Calculated properties

crystal	space group	theory	result	lab value
KFeSi2O6	P1, no. 1	r2SCAN+U	calculated density 2.67 g/cc	KFeSi2O6 (Fe-leucite, I41/a): density 2.695 g/cm³ (X-ray density)
Rb3AlC8Cl6	P1, no. 1	r2SCAN+rVV10	calculated density 2.55 g/cc; cohesive energy 5.39 eV atom⁻¹	-
La2CrMoO6	P21/c	r2SCAN meta-GGA	calculated density 6.93 g/cc; ΔE vs. competing phases 47 meV per atom; cohesive energy 6.39 eV atom⁻¹	-
Ca2FeO4	I4/mmm, no. 139	r2SCAN+U	calculated density 4.00 g/cc; D(EF) 0.086 per eV per atom	-
RbPd2Ge2	I4/mmm, no. 139	r2SCAN meta-GGA	calculated density 6.03 g/cc; ΔE vs. competing phases 62 meV per atom; cohesive energy 3.70 eV atom⁻¹; D(EF) 0.43 per eV per atom	-
YNi2Si2	I4/mmm, no. 139	r2SCAN+rVV10	calculated density 5.94 g/cc; ΔE vs. competing phases -59 meV per atom; cohesive energy 5.64 eV atom⁻¹; D(EF) 0.58 per eV per atom	-
Cs3MnO4	I-42m, no. 121	DFT (PBE)	calculated density 4.34 g/cc; ΔE vs. competing phases -98 meV per atom; cohesive energy 3.97 eV atom⁻¹	-
Sr2MnMoO6	R-3	r2SCAN+U	calculated density 5.46 g/cc; ΔE vs. competing phases -16 meV per atom	Sr2MnMoO6 ((NH4)3FeF6 type, Fm-3m): density 5.516 g/cm³ (X-ray density)
TiNbSi	P-62m, no. 189	DFT (PBE)	calculated density 5.71 g/cc; cohesive energy 6.16 eV atom⁻¹; D(EF) 0.94 per eV per atom	-
AuTe2Br	Cmcm, no. 63	r2SCAN+rVV10	calculated density 7.77 g/cc; cohesive energy 2.80 eV atom⁻¹; D(EF) 0.08 per eV per atom	-
U3Pd3Sb4	I-43d, no. 220	DFT (PBE)	calculated density 10.91 g/cc; ΔE vs. competing phases -26 meV per atom; cohesive energy 4.56 eV atom⁻¹; D(EF) 1.66 per eV per atom	-
Li2TlBi	Fm-3m, no. 225	DFT (PBE)	calculated density 7.67 g/cc; ΔE vs. competing phases -8 meV per atom; cohesive energy 2.32 eV atom⁻¹; D(EF) 0.011 per eV per atom	-
K4Mn3F11	Pm	r2SCAN+U	calculated density 3.07 g/cc; ΔE vs. competing phases 45 meV per atom	-
ReB2	P6/mmm, no. 191	r2SCAN meta-GGA	calculated density 13.32 g/cc; cohesive energy 6.41 eV atom⁻¹; D(EF) 0.31 per eV per atom	ReB2 (hexagonal, P63/mmc): density 12.68 g/cm³ (theoretical density from lattice)
Mn3F8	C2/m, no. 12	r2SCAN+U	calculated density 3.66 g/cc; ΔE vs. competing phases 29 meV per atom	-
LiCuSbO4	C2/c, no. 15	r2SCAN+D4	calculated density 5.35 g/cc; ΔE vs. competing phases 103 meV per atom	-
La3TlGe	P63/mmc	r2SCAN meta-GGA	calculated density 7.40 g/cc; cohesive energy 4.19 eV atom⁻¹; D(EF) 0.45 per eV per atom	-
Ni5CuGaGe	Pmm2, no. 25	r2SCAN meta-GGA	calculated density 9.27 g/cc; ΔE vs. competing phases 28 meV per atom; cohesive energy 4.46 eV atom⁻¹; D(EF) 0.50 per eV per atom	-
zinc-blende CoSe	-	r2SCAN meta-GGA	calculated density 5.44 g/cc; ΔE vs. competing phases -7 meV per atom; cohesive energy 3.93 eV atom⁻¹	CoSe (NiAs type, P63/mmc): density 7.65 g/cm³; CoSe (P63/mmc): cohesive energy 721 kJ/mol (heats of formation)
NaYPb	F-43m, no. 216	r2SCAN meta-GGA	calculated density 5.47 g/cc; cohesive energy 3.06 eV atom⁻¹	-
RbNaIn2Te4	P4/mcc, no. 124	r2SCAN+rVV10	calculated density 5.30 g/cc; ΔE vs. competing phases 3 meV per atom; cohesive energy 2.97 eV atom⁻¹	-
K2Cd(N3)4	C2	r2SCAN meta-GGA	calculated density 2.11 g/cc; cohesive energy 3.89 eV atom⁻¹	-
LiYb2MgSn2	P-6m2, no. 187	r2SCAN meta-GGA	calculated density 6.91 g/cc; ΔE vs. competing phases 36 meV per atom; cohesive energy 2.92 eV atom⁻¹; D(EF) 1.42 per eV per atom	-
Rb2(N3)I	P4/mbm, no. 127	rev-vdW-DF2	calculated density 3.63 g/cc; ΔE vs. competing phases -7 meV per atom	-